Calculated properties

We ran r²SCAN+SOC on the (110) surface of Ag3Cu2 (P4/mmm) (8.0 Å film) and found that its work function is 4.32 eV.
When the (10-10) surface plane of hexagonal GaPdLa (P-62m, #189) (t_film = 12.4 Å) is calculated with hybrid DFT (HSE06) (remark: doubtful: it includes the strain energy of another functional's geometry), the γ_surf is 1.09 J/m2.
We ran r²SCANh on the As(Se) defect in orthorhombic Al2BaS2Se2 (Cccm, #66) (x_As = 25%) and found that its calculated largest E_g near the Fermi energy is 2.232 eV, its calculated energy separation between the highest filled and lowest empty states is 1.084 eV, its net magnetic moment of the simulation cell (spin only) is 1 Bohr magnetons and its largest single-site spin moment (m_max) is 0.423 Bohr magnetons.
When the (001) surface plane of monoclinic AuAgTe (C2/m, #12) (t_film = 22.2 Å) is calculated with DFT (PBEsol), the density of states N(E) averaged over approximately E_F ± 0.2 eV is 0.184 states/eV per atom.
When the (001) surface plane of monoclinic gadolinium disulfide (P2_1/c, #14) (t_film = 3.9 Å) is calculated with PBEsol+SOC, the largest single-site spin moment (m_max) is 6.732 Bohr magnetons and the largest absolute orbital contribution to an atom's magnetic moment is 0.029 Bohr magnetons.
We ran DFT (PBEsol) on the Re(Ni) defect in trigonal In3Ni2 (P-3m1, #164) (1 out of 12) and found that its density of states N(E) averaged over approximately E_F ± 0.4 eV is 0.429 states/eV per atom.
When rhombohedral Sn2Pb3S2Se3 (R3m, #160) is calculated with hybrid DFT (HSE06), the calculated largest E_g near the Fermi energy is 0.366 eV and the calculated energy separation between the highest filled and lowest empty states is 0.366 eV.
We ran DFT (PBEsol) on the neutral v(Ni) defect in monoclinic NiCo2TiSi2 (P2_1/m, #11) (24 atoms per supercell, pure elements as reference) and found that its E_form is 1.73 eV.
When tetragonal AgRbC2 (P4/mmm, #123) is calculated with DFT (r2SCAN), the average volume per atom is 26.8 Å³ per atom.
We ran DFT (PBEsol) on the (101) surface plane of tetragonal Ga4CuPt (P4/mmm, #123) (t_film = 6.7 Å) and found that its density of states N(E) averaged over approximately E_F ± 0.2 eV is 0.290 states/eV per atom.
When orthorhombic ordered Hg0.4Zn0.6Se (Imm2, #44) is calculated with hybrid DFT (HSE06), the average volume per atom is 25.5 Å³ per atom.
We ran DFT (PBEsol) on tetragonal VKN2 (I4_1/amd, #141) and found that its average volume per atom is 17.2 Å³ per atom.
We ran hybrid DFT (HSE06) on a neutral Mn vacancy (14-fold site) in Mn3Ga4 (R-3m) (28-atom cell) and found that its density of states N(E) averaged over approximately E_F ± 0.4 eV is 0.319 states/eV per atom, its spin polarisation near the Fermi level is -21.23 %, its net magnetic moment of the simulation cell (spin only) is 38 Bohr magnetons and its largest single-site spin moment (m_max) is 3.699 Bohr magnetons.
We ran r²SCAN+SOC on trigonal Sn3InCuAu (P3m1, #156) and found that its density of states N(E) averaged over approximately E_F ± 0.4 eV is 0.373 states/eV per atom.
We ran DFT (r2SCAN) on a (001) film of Au2Ag8Zn (about 12 Å thick (on the ordered crystal's own axes)) and found that its density of states N(E) averaged over approximately E_F ± 0.2 eV is 0.260 states/eV per atom.
When tetragonal La4Mg5Ca (P4/mmm, #123) is calculated with DFT (PBEsol) (remark: without LO-TO splitting), the top zone-centre optical mode is 205 1/cm.
We ran hybrid DFT (HSE06) on the (11-20) surface plane of rhombohedral AgKF6 (R-3m, #166) (t_film = 7.7 Å) and found that its mean nearest-neighbour distance is 1.995 angstrom, its slab thickness d between the centres of the outermost atoms is 6.635 angstrom and its shortest interatomic distance is 1.871 angstrom.
When the neutral Sr(Ba) defect in hexagonal ordered Ba0.5Sr0.5Au2 (P6/mmm, #191) (24 atoms per supercell, pure elements as reference) is calculated with DFT (PBEsol), the E_form is 0.11 eV.
When the Cd(Al) defect in tetragonal AlInPAs (P-4m2, #115) (x_Cd = 25%) is calculated with hybrid DFT (HSE06) (remark: doubtful: the k-mesh, or the interpolation on it, may be too coarse), the calculated largest E_g near the Fermi energy is 1.288 eV.
When ZrNi3Ge2 (P63/mmc) is calculated with hybrid DFT (HSE06), the calculated energy band gap is 0.00 eV.
When the W(Si) defect (site 1 of 2) in 4H-silicon carbide (1 out of 16) is calculated with DFT (PBEsol) (remark: doubtful: the moment doesn't fit the electron count, so bands are partly filled on this k-mesh), the net magnetic moment of the simulation cell (spin only) is 0.558 Bohr magnetons and the largest single-site spin moment (m_max) is 0.359 Bohr magnetons.
When triclinic Ir2Y5 (P-1, #2) is calculated with DFT (r2SCAN), the length of lattice vector a is 6.545 angstrom, the unit-cell parameter b is 7.209 angstrom and the cell length c is 8.540 angstrom.
When Mg3CdSn2O8 (Imm2) is calculated with OFR2, the calculated largest E_g near the Fermi energy is 2.169 eV and the calculated energy separation between the highest filled and lowest empty states is 2.169 eV.
When tetragonal K4Mg4As2BiSb (I4mm, #107) is calculated with r²SCAN+SOC, the average volume per atom is 29.7 Å³ per atom.